Calculated properties

Q: What does WC give for Ge2SSe (space group Pmc21) (remark: doubtful: it includes the strain energy of another functional's geometry)?
A: The E − E(Pmn21 ordering) is 0.682 meV/atom.

Q: What does r²SCAN+D3(BJ) give for Ga3PAs2 (space group #25) (remark: doubtful: it includes the strain energy of another functional's geometry)?
A: The E − E(Pmn21 ordering) is 0.487 meV/atom.

Q: What does PBEsol give for ordered SnS0.5Se0.5 (space group #8)?
A: The E − E(Pmn21 ordering) is -0.129 meV/atom.